Calculated properties

## Nb₃N₄ (space group Cmcm)
r2SCAN results
calculated bandgap: 0.00 eV

## Sr₃Y₂Si₃ (space group P6₃/mcm)
r2SCAN results
calculated bandgap: 0.00 eV

## MgTiO₂ (space group P1̄)
HSE06 results
calculated bandgap: 1.56 eV

## Ti₆Mn₉Ga₂Si (space group P3̄m1)
r2SCAN results
calculated bandgap: 0.00 eV